First-principles data

## gas-phase ligand exchange Ti(N(CH3)2)2Cl2 + AlH3 → TiH(N(CH3)2)2Cl + AlH2Cl
collision-limit rate theory on PBE0-D3(BJ)//ωB97X-D3(BJ) results
remark: not checked against measurements; no saddle was found, and the real rate may be far lower; one step's saddle wasn't found in DFT; the pair may be trapped as a complex
log10 of an upper bound on the rate constant in cm³ molecule⁻¹ s⁻¹ (100 °C, high-pressure limit): -13.1
log10 of an upper bound on the rate constant in cm³ molecule⁻¹ s⁻¹ (200 °C, high-pressure limit): -12.1
log10 of an upper bound on the rate constant in cm³ molecule⁻¹ s⁻¹ (300 °C, high-pressure limit): -11.4
log10 of an upper bound on the rate constant in cm³ molecule⁻¹ s⁻¹ (400 °C, high-pressure limit): -10.9

## the gas-phase ligand exchange CuI + Al(N(CH3)2)3 → Cu(N(CH3)2) + Al(N(CH3)2)2I
collision-limit rate theory on PBE0-D3(BJ)//ωB97X-D3(BJ) results
remark: not checked against measurements; no saddle was found, and the real rate may be far lower; the pair may be trapped as a complex
log10 of an upper bound on the rate constant in cm³ molecule⁻¹ s⁻¹ (100 °C, high-pressure limit): -24.2
log10 of an upper bound on the rate constant in cm³ molecule⁻¹ s⁻¹ (200 °C, high-pressure limit): -20.6
log10 of an upper bound on the rate constant in cm³ molecule⁻¹ s⁻¹ (300 °C, high-pressure limit): -18.3
log10 of an upper bound on the rate constant in cm³ molecule⁻¹ s⁻¹ (400 °C, high-pressure limit): -16.7

## protonolysis reaction NiCl2(g) + H2O2(g) → Ni(OOH)Cl(g) + HCl(g)
collision-limit rate theory on ωB97M-V//ωB97X-D3(BJ) results
remark: this method missed its lab check on rates; no saddle was found, and the real rate may be far lower
log10 of an upper bound on the rate constant in cm³ molecule⁻¹ s⁻¹ (100 °C, high-pressure limit): -14.8
log10 of an upper bound on the rate constant in cm³ molecule⁻¹ s⁻¹ (200 °C, high-pressure limit): -13.6
log10 of an upper bound on the rate constant in cm³ molecule⁻¹ s⁻¹ (300 °C, high-pressure limit): -12.7
log10 of an upper bound on the rate constant in cm³ molecule⁻¹ s⁻¹ (400 °C, high-pressure limit): -12.1

## the gas-phase protolysis Ni(tmeda)Cl2 + CH3CH(CH3)OH → Ni(CH3CH(CH3)O)(tmeda)Cl + HCl, tmeda: tetramethylethylenediamine
collision-limit rate theory on ωB97M-V//ωB97X-D3(BJ) results
remark: this method missed its lab check on rates; no saddle was found, and the real rate may be far lower
log10 of an upper bound on the rate constant in cm³ molecule⁻¹ s⁻¹ (100 °C, high-pressure limit): -24.8
log10 of an upper bound on the rate constant in cm³ molecule⁻¹ s⁻¹ (200 °C, high-pressure limit): -22.0
log10 of an upper bound on the rate constant in cm³ molecule⁻¹ s⁻¹ (300 °C, high-pressure limit): -20.2
log10 of an upper bound on the rate constant in cm³ molecule⁻¹ s⁻¹ (400 °C, high-pressure limit): -18.9

## gas-phase ligand-exchange reaction TiHCl3 + AlH3 → TiH2Cl2 + AlH2Cl
collision-limit rate theory on CCSD(T)//ωB97X-D3(BJ) results
remark: not checked against measurements; no saddle was found, and the real rate may be far lower
log10 of an upper bound on the rate constant in cm³ molecule⁻¹ s⁻¹ (100 °C, high-pressure limit): -13.8
log10 of an upper bound on the rate constant in cm³ molecule⁻¹ s⁻¹ (200 °C, high-pressure limit): -12.6
log10 of an upper bound on the rate constant in cm³ molecule⁻¹ s⁻¹ (300 °C, high-pressure limit): -11.8
log10 of an upper bound on the rate constant in cm³ molecule⁻¹ s⁻¹ (400 °C, high-pressure limit): -11.2

## gas-phase reaction Hf(N(CH3)2)4 + HCOOH → Hf(N(CH3)2)3(HCOO) + HN(CH3)2
collision theory for hard spheres 5 Å across results
remark: not checked against measurements; no saddle was found, and the real rate may be far lower
log10 of an upper bound on the rate constant in cm³ molecule⁻¹ s⁻¹ (100 °C, high-pressure limit): -9.5
log10 of an upper bound on the rate constant in cm³ molecule⁻¹ s⁻¹ (200 °C, high-pressure limit): -9.4
log10 of an upper bound on the rate constant in cm³ molecule⁻¹ s⁻¹ (300 °C, high-pressure limit): -9.4
log10 of an upper bound on the rate constant in cm³ molecule⁻¹ s⁻¹ (400 °C, high-pressure limit): -9.3

## gas-phase ligand-exchange reaction AlH(CH3)Cl + AlH3 → AlH2Cl + AlH2(CH3)
collision theory for hard spheres 5 Å across results
remark: not checked against measurements; no saddle was found, and the real rate may be far lower; the pair may be trapped as a complex
log10 of an upper bound on the rate constant in cm³ molecule⁻¹ s⁻¹ (100 °C, high-pressure limit): -9.8
log10 of an upper bound on the rate constant in cm³ molecule⁻¹ s⁻¹ (200 °C, high-pressure limit): -9.7
log10 of an upper bound on the rate constant in cm³ molecule⁻¹ s⁻¹ (300 °C, high-pressure limit): -9.6
log10 of an upper bound on the rate constant in cm³ molecule⁻¹ s⁻¹ (400 °C, high-pressure limit): -9.5

## gas-phase ligand-exchange reaction Ti(C2H5)F3 + Zn(C2H5)2 → Ti(C2H5)2F2 + Zn(C2H5)F
collision-limit rate theory on ωB97M-V//ωB97X-D3(BJ) results
remark: not checked against measurements; no saddle was found, and the real rate may be far lower
log10 of an upper bound on the rate constant in cm³ molecule⁻¹ s⁻¹ (100 °C, high-pressure limit): -22.2
log10 of an upper bound on the rate constant in cm³ molecule⁻¹ s⁻¹ (200 °C, high-pressure limit): -19.5
log10 of an upper bound on the rate constant in cm³ molecule⁻¹ s⁻¹ (300 °C, high-pressure limit): -17.7
log10 of an upper bound on the rate constant in cm³ molecule⁻¹ s⁻¹ (400 °C, high-pressure limit): -16.5